Calculations on the (11-20) CoFeNi3 surface (R3m, No. 160) (8.6 Å film) with LDA yield a magnetization M of 1.25 μ_B/atom.
With PBEsol, we obtain for a neutral As antisite on the Ru site (As_Ru) in AsMnRu2 (P4/mmm, No. 123) (32-atom cell) a DOS within ~0.4 eV of E_F of 0.665 states/eV per atom, a spin polarization near E_F of 33.79 %, a cell spin magnetic moment of 29.27 Bohr magnetons and a highest spin magnetic moment among all atomic sites of 3.271 Bohr magnetons.
With r2SCAN, we obtain for the (100) AsCa2MgSb surface (Cmc21, No. 36) (8.8 Å film) a surface energy of 0.91 J/m2.
With r2SCAN, we obtain for As-site P (P_As) in AlAsCa2Ge (P-1, No. 2) (1 in 6) a lattice parameter a of 4.257 Å, a b of 6.613 Å, a c-axis lattice parameter of 8.701 Å, a mean separation between the doped site and its nearest neighbour (NN) of 2.429 Å and a change in average atomic volume of -0.551 %.